Calculations on a neutral Te-on-I antisite in a sheet of CoTeI (36-atom cell) with HSE06 (remark: doubtful: the moment doesn't fit the electron count, so bands are partly filled on this k-mesh) yield a calculated occupied-unoccupied gap of 0.000 eV, a total spin magnetic moment of the cell of 4.157 Bohr magnetons and a largest atomic spin magnetic moment of 0.992 Bohr magnetons. Calculations on tetragonal Ba2 Bi2 Ca1 Sr1 (space group P-4m2) with r2SCAN yield a mass per unit volume of 5.502 g/cm^3, a mean nearest-neighbour (NN) spacing of 3.551 Å, an avg. distance from Ca to its 8 NNs of 3.552 Å and an avg. distance from Sr to its 8 NNs of 3.552 Å. Calculations on Ni substituting for B (7-fold site) in α-B (space group R-3m) (1 in 48) with LAK yield a calculated max. energy gap near E_F of 0.603 eV and a calculated occupied-unoccupied gap of 0.000 eV. In experiments on undoped B (phase not stated), the band gap is 1.55 eV (298 K). With MACE-MPA-0 (machine-learned potential), we obtain for monoclinic Hg1 K2 Se1 Te1 (space group P2_1/m) a bulk elastic modulus of 13 GPa.